## Ca2Co2B2P4O16(OH)2·4H2O in P-1, triclinic
r²SCAN+U results
3p-projected electron count per P site in the occupied bands: 1.1
centre of gravity of the occupied P 3p states with respect to the top of the valence band: -5.88 eV
2p-projected electron count per O site in the occupied bands: 5.1
centre of gravity of the occupied O 2p states with respect to the top of the valence band: -3.81 eV

## La8S3Se4Si in R-3m, rhombohedral
r²SCAN+rVV10 results
5d-projected electron count per La site in the occupied bands: 2.1
4f-projected electron count per La site in the occupied bands: 0.2
occupied La 4f band center relative to the Fermi level: -2.34 eV
3p-projected electron count per Si site in the occupied bands: 2.9
occupied Si 3p band center relative to the Fermi level: -1.66 eV
4p-projected electron count per Se site in the occupied bands: 4.5

## C24H14N2 in P21, monoclinic
r²SCAN+rVV10 results
2p-projected electron count per C site in the occupied bands: 2.8
centre of gravity of the occupied C 2p states with respect to the top of the valence band: -4.56 eV
1s-projected electron count per H site in the occupied bands: 0.7
centre of gravity of the occupied H 1s states with respect to the top of the valence band: -5.95 eV
2p-projected electron count per N site in the occupied bands: 3.5
centre of gravity of the occupied N 2p states with respect to the top of the valence band: -3.75 eV

## Cu2S4SnZn in P-42c, tetragonal
r2SCAN results
3d-projected electron count per Cu site in the occupied bands: 9.7
centre of gravity of the occupied Cu 3d states with respect to the top of the valence band: -1.87 eV
3d-projected electron count per Zn site in the occupied bands: 10
centre of gravity of the occupied Zn 3d states with respect to the top of the valence band: -7.40 eV
5s-projected electron count per Sn site in the occupied bands: 1.2
centre of gravity of the occupied Sn 5s states with respect to the top of the valence band: -9.21 eV

## Br8Ca3Hg in R-3m, rhombohedral
r²SCAN+rVV10 results
5d-projected electron count per Hg site in the occupied bands: 10
centre of gravity of the occupied Hg 5d states with respect to the top of the valence band: -5.40 eV
4p-projected electron count per Br site in the occupied bands: 5.7
centre of gravity of the occupied Br 4p states with respect to the top of the valence band: -1.45 eV

## Al2Co4ScTi in P4/mmm, tetragonal
r2SCAN results
3p-projected electron count per Al site in the occupied bands: 2.6
occupied Al 3p band center relative to the Fermi level: -3.09 eV

## NiAuBi2 in P-3m1
r2SCAN results
6p-projected electron count per Bi site in the occupied bands: 3.3
occupied Bi 6p band center relative to the Fermi level: -3.35 eV

## Fe3Mn2Zn in P4/mmm, tetragonal
r2SCAN results
3d-projected electron count per Mn site in the occupied bands: 5.7
occupied Mn 3d band center relative to the Fermi level: -2.78 eV
3d-projected electron count per Fe site in the occupied bands: 6.8
occupied Fe 3d band center relative to the Fermi level: -2.80 eV
3d-projected electron count per Zn site in the occupied bands: 10
occupied Zn 3d band center relative to the Fermi level: -7.63 eV

## Ag2AuSr6 in P21/c, monoclinic
r2SCAN results
4d-projected electron count per Ag site in the occupied bands: 9.9
occupied Ag 4d band center relative to the Fermi level: -4.91 eV
5d-projected electron count per Au site in the occupied bands: 9.9
occupied Au 5d band center relative to the Fermi level: -5.07 eV

## IS8Si2Tb3 in C2/c, monoclinic
r2SCAN results
5d-projected electron count per Tb site in the occupied bands: 1.7
3p-projected electron count per Si site in the occupied bands: 2.2
3p-projected electron count per S site in the occupied bands: 4.7
centre of gravity of the occupied S 3p states with respect to the top of the valence band: -2.40 eV
5p-projected electron count per I site in the occupied bands: 5.3
centre of gravity of the occupied I 5p states with respect to the top of the valence band: -1.17 eV

## Th2Ni17-type Fe17Lu2
r2SCAN results
5d-projected electron count per Lu site in the occupied bands: 2.4
occupied Lu 5d band center relative to the Fermi level: -2.27 eV
4f-projected electron count per Lu site in the occupied bands: 14
occupied Lu 4f band center relative to the Fermi level: -4.25 eV
3d-projected electron count per Fe site in the occupied bands: 6.8
occupied Fe 3d band center relative to the Fermi level: -2.38 eV

## Ag2B4O7 in P-1, triclinic
r2SCAN results
4d-projected electron count per Ag site in the occupied bands: 9.9
centre of gravity of the occupied Ag 4d states with respect to the top of the valence band: -1.48 eV
2p-projected electron count per B site in the occupied bands: 1.1
centre of gravity of the occupied B 2p states with respect to the top of the valence band: -6.12 eV
2p-projected electron count per O site in the occupied bands: 4.9
centre of gravity of the occupied O 2p states with respect to the top of the valence band: -4.11 eV